Calculated properties

| Formula | Symmetry | System | Functional | Remark | Result |
|---|---|---|---|---|---|
| Sc$_3$SiC | Pm$\bar{3}$m, #221 | Sn$_{\mathrm{Si}}$ defect, 1 in 8 | DFT (r2SCAN) | - | a-axis lattice constant 4.431 Å; mean distance between the dopant and its 12 nearest neighbours 3.189 Å; lattice volume change on a per-atom basis 0.862 % |
| Al6C3N2 | R-3m | Br substituting for N, 1 in 8 | DFT-LDA | - | theoretical energy of the lowest unoccupied state relative to the highest occupied state 0.000 eV |
| ordered PbS$_{0.75}$Se$_{0.25}$ | Cmmm, #65 | Bi$_{\mathrm{Pb}}$ defect (next to 5 S and 1 Se), 1 in 16 | hybrid DFT (HSE06) | - | ΔE$_{sub}$ 1.23 eV |
| ordered Cd$_{0.5}$Hg$_{0.5}$S$_{0.25}$Te$_{0.75}$ | Cm, #8 | (010) facet, 6.7 Å film | hybrid DFT (HSE06) | - | theoretical band gap 1.75 eV |
| HMnOCl | Cmc21 | Zn substituting for Mn, 1 in 8 | PBEsol+DMFT | - | largest paramagnetic-state d-shell local moment at long times 4.874 Bohr magnetons; maximum equal-time d-shell moment 4.886 Bohr magnetons |
| VH$_4$O$_2$Cl$_2$ | C2/m, #12 | neutral Cl$_{\mathrm{i}}$ defect, 45-atom cell, from the pure elements | DFT (r2SCAN) | not the ground state | E$_f$ -0.60 eV |
| NpPd$_2$Ge$_2$ | I4/mmm, #139 | (100) facet, 6.2 Å film | DFT (PBEsol) | doubtful: the result may have an error that comes from the set-up or the analysis | highest spin magnetic moment among all atomic sites 3.888 Bohr magnetons |
| Sc$_4$NiPt$_3$Se$_{14}$ | R$\bar{3}$m, #166 | - | DFT (PBEsol) | - | mixing enthalpy with respect to Fd$\bar{3}$m Sc$_2$Ni$_2$Se$_7$ and Fd$\bar{3}$m Sc$_2$Pt$_2$Se$_7$ 4.155 meV/atom |
| In$_2$AlNAs$_2$ | I$\bar{4}$m2, #119 | - | DFT (r2SCAN) | - | E$_f$ -0.23 eV/atom |
| LiBa$_2$AgP$_2$ | P$\bar{6}$m2, #187 | (11$\bar{2}$0) facet, 6.7 Å film | hybrid DFT (HSE06) | - | theoretical minimum vertical band gap 1.112 eV |
| Pd4AuSn | C2/m | (110) surface, 14.2 Å film | DFT (PBEsol) | - | work function 4.84 eV |
| LaRhAl$_{11}$ | P$\bar{1}$, #2 | - | vdW-DF-cx | - | D(E) averaged from about 0.4 eV below to about 0.4 eV above E$_F$ 0.404 states/eV per atom |
| Ra$_2$AuO$_3$ | - | (001) slab, about 13 Å thick (on the ordered crystal's own axes), with Ba for the outermost Ra | DFT (PBEsol) | - | average distance from each atom to its closest neighbor 2.282 Å; vertical distance between the top and bottom atoms 10.75 Å; substituent–host nearest-neighbor distance in the film 2.643 Å |
| tetragonal SrSnO$_3$ | I4/mcm, #140 | - | MACE-MPA-0 (machine-learned potential) | - | E$_f$ -2.38 eV/atom |
| NiAu7 | Fm-3m | neutral Au vacancy (next to 12 Au), 32-atom cell | DFT (r2SCAN) | doubtful: the average over energy may be far from the value at the Fermi level itself, and can even change the other way | D(E) averaged from about 0.4 eV below to about 0.4 eV above E$_F$ 0.528 states/eV per atom |
| MgSiO3 post-perovskite | Cmcm | Mn substituting for Si, 1 in 6 | DFT (r2SCAN) | - | net spin magnetic moment per cell 2.999 Bohr magnetons; highest spin magnetic moment among all atomic sites 2.788 Bohr magnetons |